DFT results

1. elementary step Ru(C2H5)* + O* → Ru(CH3CH)* + OH* on Ru(10-11): rev-vdW-DF2 (remark: this method missed its lab check; the barrier may be too low, as DFT didn't follow the whole path) activation energy Ea (reference: reactants adsorbed separately) 1.47 eV